amorphous CaMgSi2O6, reaction Mg-O + NH3 → Mg-NH2 + H-O of one molecule with one Mg-O bond, at one 1.96 Å bond picked as typical, with the attacked Mg bonded to 4 O, and the leaving O to 1 Si, 1 Mg and 1 Ca at angles of 104° and 127° to the bond, in the product
functional: r2SCAN+rVV10
remark: a learned potential made the glass; other bonds change too; the attacked bond doesn't fully break
distance from the attacked Mg to the leaving O: 2.11 Å
distance from the attacked Mg to the molecule's N: 2.09 Å
distance from the molecule's N to the transferred H: 2.77 Å
distance from the leaving O to the transferred H: 1.01 Å